r2SCAN meta-GGA run on zinc-blende InP (space group F-43m), Al migration by the interstitial mechanism, path: the lowest for long-range travel, charge +3 (remark: this method missed its lab check) finished: volume of migration, defined as +∂Em/∂p = -6.3 Å^3, biaxial strain sensitivity of the activation energy for migration, (001) plane, tension positive, signed minimum over orientations = -10 meV/%, dE_m/dε for in-plane biaxial strain, (001) plane (ε > 0 in tension, max. over orientations) = 42 meV/%, minimum strain derivative of the migration barrier over orientations, uniaxial stress along [110] (tensile strain positive) = -19 meV/%, max. dE_m/dε over orientations (uniaxial stress ∥ [110], tensile ε > 0) = 37 meV/%
HSE06 hybrid DFT run on monoclinic HfO2 (space group P21/c), Br migration by the interstitial mechanism, path: the lowest for long-range travel within one plane, charge +1 (remark: a rival form or path lies close; not checked against measurements) finished: volume of migration, defined as +∂Em/∂p = 5.4 Å^3, strain derivative of the migration barrier for biaxial strain in the (001) plane (tensile positive) = -211 meV/%, slope of the hopping barrier versus tensile strain for uniaxial loading along [100] = -11 meV/%
r2SCAN meta-GGA run on β-Ga2O3 (space group C2/m), As migration by the interstitial mechanism, path: the lowest for long-range travel along one line, charge +3 (remark: a rival form or path lies close; not checked against measurements) finished: volume of migration, defined as +∂Em/∂p = -6.8 Å^3, strain derivative of the migration barrier for biaxial strain in the (001) plane (tensile positive) = 362 meV/%, slope of the hopping barrier versus tensile strain for uniaxial loading along [100] = 110 meV/%
r2SCAN meta-GGA run on Si, interstitial In diffusion, path: the lowest for long-range travel, charge +1 (remark: a rival form or path lies close; this method missed its lab check) finished: volume of migration, defined as +∂Em/∂p = 3.2 Å^3, biaxial strain sensitivity of the activation energy for migration, (001) plane, tension positive, signed minimum over orientations = -38 meV/%, dE_m/dε for in-plane biaxial strain, (001) plane (ε > 0 in tension, max. over orientations) = 1 meV/%, minimum strain derivative of the migration barrier over orientations, uniaxial stress along [110] (tensile strain positive) = -36 meV/%, max. dE_m/dε over orientations (uniaxial stress ∥ [110], tensile ε > 0) = 36 meV/%
r2SCAN meta-GGA run on 4H-SiC, migration of the Bi_{Si}–Va_{Si} pair, path: the lowest for long-range travel within one plane, charge -2 (remark: a rival form or path lies close; not checked against measurements) finished: volume of migration, defined as +∂Em/∂p = 7.5 Å^3
DFT (PBEsol) run on α-Al₂O₃ (space group R3̄c, #167), migration of the Y_{Al}–Va_{Al} pair, path: the lowest for long-range travel, charge -3 (remark: a rival form or path lies close; not checked against measurements) finished: volume of migration, defined as +∂Em/∂p = 5.4 Å^3, strain derivative of the migration barrier for biaxial strain in the (001) plane (tensile positive) = -83 meV/%, minimum strain derivative of the migration barrier over orientations, uniaxial stress along [100] (tensile strain positive) = -262 meV/%, max. dE_m/dε over orientations (uniaxial stress ∥ [100], tensile ε > 0) = 105 meV/%
r2SCAN meta-GGA run on TiN, migration of the Sn_{Ti}–Va_{Ti} pair, path: the lowest for long-range travel (remark: a rival form or path lies close; not checked against measurements) finished: volume of migration, defined as +∂Em/∂p = 6.9 Å^3, biaxial strain sensitivity of the activation energy for migration, (001) plane, tension positive, signed minimum over orientations = -286 meV/%, dE_m/dε for in-plane biaxial strain, (001) plane (ε > 0 in tension, max. over orientations) = -155 meV/%, minimum strain derivative of the migration barrier over orientations, uniaxial stress along [100] (tensile strain positive) = -117 meV/%, max. dE_m/dε over orientations (uniaxial stress ∥ [100], tensile ε > 0) = -10 meV/%
HSE06 hybrid DFT run on InGaZnO₄ (space group P2/m, #10), interstitial Li diffusion, with its cations ordered, path: the lowest for long-range travel along one line, charge +1 (remark: a rival form or path lies close; not checked against measurements) finished: volume of migration, defined as +∂Em/∂p = 2.7 Å^3, strain derivative of the migration barrier for biaxial strain in the (001) plane (tensile positive) = 0 meV/%, slope of the hopping barrier versus tensile strain for uniaxial loading along [100] = -40 meV/%
DFT (PBEsol) run on Cu, migration of the Mg_{Cu}–Va_{Cu} pair, path: the lowest for long-range travel (remark: this method missed its lab check) finished: volume of migration, defined as +∂Em/∂p = 1.5 Å^3, biaxial strain sensitivity of the activation energy for migration, (111) plane, tension positive, signed minimum over orientations = -25 meV/%, dE_m/dε for in-plane biaxial strain, (111) plane (ε > 0 in tension, max. over orientations) = -15 meV/%, minimum strain derivative of the migration barrier over orientations, uniaxial stress along [100] (tensile strain positive) = -66 meV/%, max. dE_m/dε over orientations (uniaxial stress ∥ [100], tensile ε > 0) = 41 meV/%
DFT (PBEsol) run on Au, migration of the Al_{Au}–Va_{Au} pair, path: the lowest for long-range travel (remark: a rival form or path lies close; this method missed its lab check) finished: volume of migration, defined as +∂Em/∂p = 2.9 Å^3, biaxial strain sensitivity of the activation energy for migration, (111) plane, tension positive, signed minimum over orientations = -35 meV/%, dE_m/dε for in-plane biaxial strain, (111) plane (ε > 0 in tension, max. over orientations) = -5 meV/%, minimum strain derivative of the migration barrier over orientations, uniaxial stress along [100] (tensile strain positive) = -34 meV/%, max. dE_m/dε over orientations (uniaxial stress ∥ [100], tensile ε > 0) = 14 meV/%
HSE06 hybrid DFT run on MgO, migration of the Ni_{Mg}–Va_{Mg} pair, path: the lowest for long-range travel, charge -2 (remark: a rival form or path lies close; not checked against measurements) finished: volume of migration, defined as +∂Em/∂p = 5.4 Å^3
r2SCAN meta-GGA run on Rh, migration of the Mn_{Rh}–Va_{Rh} pair, path: the lowest for long-range travel (remark: a rival form or path lies close; the same calculation in PBEsol missed its lab check) finished: volume of migration, defined as +∂Em/∂p = 2.1 Å^3, biaxial strain sensitivity of the activation energy for migration, (111) plane, tension positive, signed minimum over orientations = -75 meV/%, dE_m/dε for in-plane biaxial strain, (111) plane (ε > 0 in tension, max. over orientations) = -46 meV/%, minimum strain derivative of the migration barrier over orientations, uniaxial stress along [100] (tensile strain positive) = -110 meV/%, max. dE_m/dε over orientations (uniaxial stress ∥ [100], tensile ε > 0) = 34 meV/%